Computed values

* LiO₁₀V₄ in P1, no. 1: Boltzmann equation in r2SCAN+U (remark: without scattering by spins) maximum-to-minimum directional phonon thermal conductivity ratio at 300 K from r²SCAN+U 3.16, r2SCAN+U phonon thermal conductivity at 300 K in the direction of poorest heat conduction 0.72 W/m-K, κl,avg (300 K, phonon BTE, r2SCAN+U) 1.58 W/m-K
* MnSiO3 in P21/c: Boltzmann equation in r2SCAN+U (remark: without scattering by spins) maximum-to-minimum directional phonon thermal conductivity ratio at 300 K from r²SCAN+U 2.15, r2SCAN+U phonon thermal conductivity at 300 K in the direction of poorest heat conduction 2.69 W/m-K, κl,avg (300 K, phonon BTE, r2SCAN+U) 3.76 W/m-K
* B₂Fe₂O₅ in P-1, no. 2: Boltzmann equation in r2SCAN+U (remark: without scattering by spins) maximum-to-minimum directional phonon thermal conductivity ratio at 300 K from r²SCAN+U 1.46, r2SCAN+U phonon thermal conductivity at 300 K in the direction of poorest heat conduction 3.13 W/m-K, κl,avg (300 K, phonon BTE, r2SCAN+U) 3.78 W/m-K
* CrZrO4 in C2/c: Boltzmann equation in r2SCAN+U (remark: without scattering by spins) maximum-to-minimum directional phonon thermal conductivity ratio at 300 K from r²SCAN+U 1.62, r2SCAN+U phonon thermal conductivity at 300 K in the direction of poorest heat conduction 5.51 W/m-K, κl,avg (300 K, phonon BTE, r2SCAN+U) 6.99 W/m-K